compound  space group  theory  result
LiYPt2Ga2  P-3m1  r²SCAN  plasma energy ħω_p 5.92 eV; square root of the mean-square Fermi velocity 7.60 ×10⁵ m/s; ρ0λ product 11.4 ×10⁻¹⁶ Ω m²; lowest Drude plasma frequency 5.15 eV; ħω_p (max) 6.27 eV; product of resistivity and electron mean free path along the most favourable axis 10.5 ×10⁻¹⁶ Ω m²
Y4GeSb2As  #10  r2SCAN+rVV10  plasma energy ħω_p 3.26 eV; square root of the mean-square Fermi velocity 5.85 ×10⁵ m/s; ρ0λ product 28.7 ×10⁻¹⁶ Ω m²; lowest Drude plasma frequency 3.03 eV; ħω_p (max) 3.37 eV; product of resistivity and electron mean free path along the most favourable axis 26.9 ×10⁻¹⁶ Ω m²
SrMg4Ga4  #137  r²SCAN  plasma energy ħω_p 2.66 eV; square root of the mean-square Fermi velocity 4.45 ×10⁵ m/s; ρ0λ product 34.0 ×10⁻¹⁶ Ω m²; lowest Drude plasma frequency 1.83 eV; ħω_p (max) 3.00 eV; product of resistivity and electron mean free path along the most favourable axis 27.7 ×10⁻¹⁶ Ω m²
Sc4AuC2P  #187  r²SCAN  plasma energy ħω_p 2.63 eV; square root of the mean-square Fermi velocity 4.58 ×10⁵ m/s; ρ0λ product 34.2 ×10⁻¹⁶ Ω m²; lowest Drude plasma frequency 0.48 eV; ħω_p (max) 3.21 eV; product of resistivity and electron mean free path along the most favourable axis 23.2 ×10⁻¹⁶ Ω m²
Y3Sc  Pmm2  r²SCAN  plasma energy ħω_p 2.65 eV; square root of the mean-square Fermi velocity 3.07 ×10⁵ m/s; ρ0λ product 22.7 ×10⁻¹⁶ Ω m²; lowest Drude plasma frequency 2.11 eV; ħω_p (max) 3.27 eV; product of resistivity and electron mean free path along the most favourable axis 15.8 ×10⁻¹⁶ Ω m²
MgRhAgIn  #216  r²SCAN  plasma energy ħω_p 6.99 eV; square root of the mean-square Fermi velocity 8.69 ×10⁵ m/s; ρ0λ product 9.06 ×10⁻¹⁶ Ω m²
WRh3Ir2  #59  r²SCAN  plasma energy ħω_p 3.90 eV; square root of the mean-square Fermi velocity 2.91 ×10⁵ m/s; ρ0λ product 10.3 ×10⁻¹⁶ Ω m²; lowest Drude plasma frequency 3.16 eV; ħω_p (max) 4.92 eV; product of resistivity and electron mean free path along the most favourable axis 6.68 ×10⁻¹⁶ Ω m²
HfNiRuZn  #47  r²SCAN  plasma energy ħω_p 3.00 eV; square root of the mean-square Fermi velocity 5.25 ×10⁵ m/s; ρ0λ product 30.4 ×10⁻¹⁶ Ω m²; lowest Drude plasma frequency 2.71 eV; ħω_p (max) 3.38 eV; product of resistivity and electron mean free path along the most favourable axis 22.7 ×10⁻¹⁶ Ω m²
NiSi2P3  #44  r²SCAN  plasma energy ħω_p 2.62 eV; square root of the mean-square Fermi velocity 4.67 ×10⁵ m/s; ρ0λ product 34.9 ×10⁻¹⁶ Ω m²; lowest Drude plasma frequency 1.85 eV; ħω_p (max) 3.65 eV; product of resistivity and electron mean free path along the most favourable axis 18.1 ×10⁻¹⁶ Ω m²
La3Ga2Si2  #12  r²SCAN  plasma energy ħω_p 2.29 eV; square root of the mean-square Fermi velocity 3.35 ×10⁵ m/s; ρ0λ product 35.1 ×10⁻¹⁶ Ω m²; lowest Drude plasma frequency 2.01 eV; ħω_p (max) 2.49 eV; product of resistivity and electron mean free path along the most favourable axis 30.7 ×10⁻¹⁶ Ω m²
NiCo2RhO6  R3  r2SCAN+U  plasma energy ħω_p 0.75 eV; square root of the mean-square Fermi velocity 0.88 ×10⁵ m/s; ρ0λ product 84.3 ×10⁻¹⁶ Ω m²; lowest Drude plasma frequency 0.62 eV; ħω_p (max) 0.81 eV; product of resistivity and electron mean free path along the most favourable axis 76.2 ×10⁻¹⁶ Ω m²
W2Mo5  C2/m  r²SCAN  plasma energy ħω_p 7.45 eV; square root of the mean-square Fermi velocity 8.23 ×10⁵ m/s; ρ0λ product 7.79 ×10⁻¹⁶ Ω m²; lowest Drude plasma frequency 7.29 eV; ħω_p (max) 7.55 eV; product of resistivity and electron mean free path along the most favourable axis 7.62 ×10⁻¹⁶ Ω m²
Hg3Tl6Se2S  #12  r2SCAN+rVV10  plasma energy ħω_p 0.99 eV; square root of the mean-square Fermi velocity 4.85 ×10⁵ m/s; ρ0λ product 260 ×10⁻¹⁶ Ω m²; lowest Drude plasma frequency 0.93 eV; ħω_p (max) 1.03 eV; product of resistivity and electron mean free path along the most favourable axis 255 ×10⁻¹⁶ Ω m²
La3Pd2Zn4  #12  r²SCAN  plasma energy ħω_p 3.75 eV; square root of the mean-square Fermi velocity 4.29 ×10⁵ m/s; ρ0λ product 16.8 ×10⁻¹⁶ Ω m²; lowest Drude plasma frequency 3.25 eV; ħω_p (max) 4.00 eV; product of resistivity and electron mean free path along the most favourable axis 15.3 ×10⁻¹⁶ Ω m²
CaMgAu4  #12  r²SCAN  plasma energy ħω_p 5.77 eV; square root of the mean-square Fermi velocity 8.83 ×10⁵ m/s; ρ0λ product 14.0 ×10⁻¹⁶ Ω m²; lowest Drude plasma frequency 4.95 eV; ħω_p (max) 6.66 eV; product of resistivity and electron mean free path along the most favourable axis 10.9 ×10⁻¹⁶ Ω m²
YPd3In2  #62  r²SCAN  plasma energy ħω_p 3.80 eV; square root of the mean-square Fermi velocity 5.47 ×10⁵ m/s; ρ0λ product 20.1 ×10⁻¹⁶ Ω m²; lowest Drude plasma frequency 2.67 eV; ħω_p (max) 4.90 eV; product of resistivity and electron mean free path along the most favourable axis 12.2 ×10⁻¹⁶ Ω m²